Calculated properties

At the DFT-r2SCAN level, CoC4N6 (Pnnm) shows a bulk modulus K of 19 GPa.

At the DFT-HSE06 level, monoclinic Rb2Pd2NpTe4 (No. 12) shows a computed VBM–CBM gap of 0.00 eV.

At the DFT-r2SCAN level, tetragonal copper zinc tin sulphide (No. 112) shows a single-crystal elastic constant C11 of 102 GPa, a single-crystal elastic constant C12 of 64.0 GPa, a single-crystal elastic constant C13 of 64.5 GPa, a single-crystal elastic constant C33 of 104 GPa, a single-crystal elastic constant C44 of 45.3 GPa and a single-crystal elastic constant C66 of 44.5 GPa.

According to r2SCAN+U, triclinic TiW3(PO4)6 (No. 1) has a single-crystal elastic constant C24 of 12.4 GPa, a single-crystal elastic constant C25 of -7.7 GPa, a single-crystal elastic constant C26 of 4.8 GPa, a single-crystal elastic constant C34 of -2.9 GPa, a single-crystal elastic constant C35 of -9.7 GPa and a single-crystal elastic constant C36 of 4.3 GPa.

According to r2SCAN+rVV10, triclinic C14H12F2N2O3 (No. 2) has an electron effective mass along a direction 8° from [1−1−1] of 14 m₀ and an electron effective mass along a direction 18° from [01−1] of 31 m₀.

According to DFT-HSE06, trigonal Mg2Mn2Ta2O9 (No. 165) has a computed minimum vertical gap between the valence and conduction bands of 4.56 eV and a computed band gap with SOC of 4.28 eV.

According to r2SCAN+rVV10, Cs4HI2Br (P2/m) has an atomic volume of 48.2 Å3/atom.

According to r2SCAN shifted to the HSE06 gap, Ba3Y(BO3)3 (R-3) has an E_onset (direct absorption, α = 1/μm) of 6.69 eV, a computed absorption onset energy minus bandgap of 0.21 eV, an E_onset (direct absorption, α = 10/μm) of 7.03 eV, a direct contribution to the absorption coefficient at 589 nm of 0.00 per μm and a limiting efficiency of a 0.5-micrometre-thick solar cell based on the direct absorption spectrum of 0.0 %.

At the DFT-r2SCAN level, CrMn4Co3 (P4/mmm) shows a first-neighbor distance r(Mn–Co) of 2.46 Å and a first-neighbor distance r(Cr–Mn) of 2.57 Å.

According to DFT-r2SCAN, tetragonal Y2IrPtC (No. 123) has a L* of 74, an a* value of 0.00, a CIE 1976 b* coordinate of 6 and a CIELAB chroma C* of 6.

According to r2SCAN+U, rhombohedral ScPuO4 (No. 166) has a site-projected magnetic moment of Pu of 2.86 Bohr magnetons.

According to DFT-r2SCAN, Fe4Co (Fmmm) has a g(EF) of 0.47 per eV per atom.

At the r2SCAN+rVV10 level, rhombohedral Rb2KEuCl6 (No. 166) shows a hole effective density of states (Nv) at 300 K of 2.1e+20 per cm³, an energy separation to the next valence band of the same spin of 0.00 eV and a magnitude of the VBM offset between spin channels of 0.30 eV.

According to DFT-r2SCAN, Ti6CoNi5 (C2/m) has an average volume of titanium atoms by Bader partitioning of 10.2 Å³, an average volume of cobalt atoms by Bader partitioning of 16.7 Å³ and an average volume of nickel atoms by Bader partitioning of 16.5 Å³.

According to DFT-r2SCAN, Sc2Mg2Pd3 (R-3m) has a single-crystal elastic constant C11 of 142 GPa, a single-crystal elastic constant C12 of 74.5 GPa, a single-crystal elastic constant C13 of 58.2 GPa, a single-crystal elastic constant C33 of 125 GPa, a single-crystal elastic constant C44 of 34.3 GPa and a single-crystal elastic constant C14 of 12.1 GPa.

According to r2SCAN+rVV10 shifted to the HSE06 gap, monoclinic Na2Pb3ThS6 (No. 12) has a computed absorption onset energy minus bandgap of 0.45 eV, an E_onset (direct absorption, α = 10/μm) of 3.43 eV, a direct contribution to the absorption coefficient at 589 nm of 0.00 per μm and a limiting efficiency of a 0.5-micrometre-thick solar cell based on the direct absorption spectrum of 4.8 %.

According to DFT-r2SCAN, monoclinic Fe3PdAs4 (No. 6) has an atomic volume of 15.0 Å3/atom.

At the DFT-HSE06 level, orthorhombic LiYSiO4 (No. 62) shows a computed minimum vertical gap between the valence and conduction bands of 6.68 eV and a computed band gap with SOC of 6.64 eV.

According to DFT-r2SCAN, orthorhombic Sr3Ag2Sn2 (No. 57) has a heat of formation of -0.58 eV atom⁻¹.

At the DFT-r2SCAN level, cubic MnRh7 (No. 225) shows a g(EF) of 1.06 per eV per atom.

At the r2SCAN+rVV10 shifted to the HSE06 gap level, triclinic C13H9ClN2O4 (No. 2) shows an E_onset (direct absorption, α = 1/μm) of 3.24 eV, a computed absorption onset energy minus bandgap of 0.03 eV, an E_onset (direct absorption, α = 10/μm) of 4.65 eV, a direct contribution to the absorption coefficient at 589 nm of 0.00 per μm and a limiting efficiency of a 0.5-micrometre-thick solar cell based on the direct absorption spectrum of 1.8 %.

At the DFT-r2SCAN level, monoclinic NiAu2Sn4 (No. 12) (remark: metallic, and in good metals electrons carry most of the heat) shows a K/μ of 2.53, a longitudinal acoustic velocity of 3.57 km s⁻¹, a shear-wave speed cs of 1.82 km s⁻¹, a mean sound speed of 2.04 km s⁻¹, a ΘD of 217 K and a minimum lattice thermal conductivity of 0.51 W/mK.

According to DFT-r2SCAN, BaMgIn2Al (I-4m2) has a principal component of the electric field gradient at the aluminum site of -0.96 ×10²¹ V/m², an electric field gradient asymmetry η at the aluminum nucleus of 0.00, a magnitude of the Al quadrupole coupling constant of 3.41 MHz and a highest ν_NQR(Al) of 1.02 MHz.

According to r2SCAN+rVV10, orthorhombic BaYbCdP2 (No. 36) has a solar absorptance αs (opaque) of 69 %, a daylight transmission at 10 nm thickness of 50 %, a hyperbolic bandwidth of 0.00 eV and an average interband dielectric loss factor ε″ over the 800–2500 nm band of 6.0.